DFT results

At the rSCAN level, SnGe₂Br₆ (C2/m) shows an electron effective mass m* of 0.41 mₑ.
At the rVV10 level, C₆H₁₄N₂Te₁₀ (P1̄) (-2.4% uniaxial deformation along [100], cell otherwise fixed) shows an electron effective mass m* of 0.43 mₑ.
At the rev-vdW-DF2 level, S (Cmcm) shows an electron effective mass m* of 0.28 mₑ.
At the DFT (r2SCAN) level, Ba₂TlNbO₆ (R3̄) (uniaxially strained by +0.8% along [0001]) shows an electron effective mass m* of 0.35 mₑ.
According to r2SCAN+D3(BJ)-ATM, thiourea (CH4N2S) phase VI (Pnma) has an electron effective mass m* of 1.93 mₑ.
At the DFT (PBEsol) level, ZrO2 (Pnma) shows an electron effective mass m* of 0.74 mₑ.
According to rev-vdW-DF2, La₂GeCl₂ (R3̄m) (biaxial ε∥ = +0.8%, (0001) plane) has an electron effective mass m* of 0.38 mₑ.
At the DFT (r2SCAN) level, BaHf₄O₉ (Pmmn) (remark: doubtful) shows an electron effective mass m* of 0.68 mₑ.
At the r2SCAN+D3(BJ)-ATM level, C₆H₁₂Se₂ (P1̄) (pressurized to 1 GPa) shows an electron effective mass m* of 2.34 mₑ.
At the TASK level, B₆NP₅ (Pmm2) (+3% (001) biaxial strain, out-of-plane dimension fixed) shows an electron effective mass m* of 0.34 mₑ.
According to rVV10, AgSbS₁₆F₆ (C2/c) (remark: doubtful) has an electron effective mass m* of 2.61 mₑ.
According to rVV10, C₁₀H₄Cl₂N₄Te₄ (P2₁/c) has an electron effective mass m* of 0.53 mₑ.
At the rev-vdW-DF2 level, octafluoronaphthalene (C₁₀F₈) shows an electron effective mass m* of 6.56 mₑ.
According to DFT (r2SCAN), Ga7AlN8 (Cm) (at 2 GPa) has an electron effective mass m* of 0.20 mₑ.
According to HSE06+D3, C₁₀H₁₂As₂O₄ (P1̄) has an electron effective mass m* of 1.63 mₑ.
According to rev-vdW-DF2, ordered Hf₀.₂₅Zr₀.₇₅SSe (P3m1) has an electron effective mass m* of 0.53 mₑ.